mBEEF run on BaTe3 [C2/m, no. 12] finished: volume per atom = 38.9 Å^3/atom
DFT (r2SCAN) run on KHBr2 [R-3m, no. 166], -3.6% uniaxial strain along [1-100] finished: computed direct band gap = 5.213 eV
PET-MAD-S 1.6 (machine-learned potential) run on InCuAgSc [F-43m, no. 216] finished: shear modulus (VRH average) = 32.40 GPa, E_VRH = 86.09 GPa, second-order elastic constant C11 = 101.3 GPa, second-order elastic constant C12 = 74.86 GPa, second-order elastic constant C44 = 58.09 GPa, isotropic Poisson ratio (VRH) = 0.329
PET-OMAD-S (machine-learned potential) run on SnLiCa [I4/mmm, no. 139] finished: enthalpy of formation = -0.52 eV atom⁻¹
hybrid DFT (HSE06) run on Al8CoNb2 [P4/mmm, no. 123] (remark: doubtful: it includes the strain energy of another functional's geometry) finished: enthalpy of formation = -0.34 eV atom⁻¹
optB86b-vdW run on Zn2AlSrSi2 [P-3m1, no. 164], on the lattice of SrMgZn2Si2 finished: near-Fermi-level density of states (DOS, window half-width ≈ 0.2 eV) = 0.274 states/eV per atom
DFT (r2SCAN) run on ZnInScSe3 [Cmcm, no. 63], +1% biaxial strain in the (010) plane finished: volume per atom = 25.1 Å^3/atom
EAM (force field) run on AuTa [P4/nmm, no. 129], on the lattice of TaPt (remark: doubtful: it relaxed to a cell whose proportions differ from the given one's by over 8%) finished: wavenumber of the lowest-lying optical phonon at the Brillouin zone centre (negative if imaginary) = 91.32 1/cm
DFT-PBEsol run on YAgCs2Cl6 [Fm-3m, no. 225] (remark: without LO-TO splitting) finished: highest optical phonon frequency at Γ = 296 1/cm
BEEF-vdW run on PtSeS [P2/m, no. 10] (remark: doubtful: it relaxed to a cell whose proportions differ from the given one's by over 8%) finished: volume per atom = 23.4 Å^3/atom
PET-OMAD-S (machine-learned potential) run on AgAlSiS4 [I-4] (remark: without LO-TO splitting) finished: highest optical phonon frequency at Γ = 508 1/cm
HSE12s run on rutile RuO2 finished: near-Fermi-level density of states (DOS, window half-width ≈ 0.2 eV) = 0.127 states/eV per atom